With PBE+D3(BJ), we obtain for SeS2 (C2) (+2% biaxial strain in the (010) plane) a maximum distance from Se to its first-shell neighbors of 2.421 angstrom and an out-of-plane strain ε_⊥ for the (010) orientation of -2.477 %.
With PBE+D3(BJ), we obtain for SbGaSe2Te (Cm) ((100)-plane biaxial strain: -1%) a maximum distance from Se to its first-shell neighbors of 2.929 angstrom and an out-of-plane strain ε_⊥ for the (100) orientation of 1.149 %.
Calculations on ordered Al2Se1.5Te1.5 (P2/m) ((001)-plane biaxial strain: -0.5%) with PBE+D3(BJ) yield a maximum distance from Se to its first-shell neighbors of 2.834 angstrom and an out-of-plane strain ε_⊥ for the (001) orientation of 0.286 %.
Calculations on SnHfS2Se2 (Pm) (under 3 GPa) with PBE+D3(BJ) yield a maximum distance from Se to its first-shell neighbors of 2.695 angstrom and a relative volume variation of -7.150 %.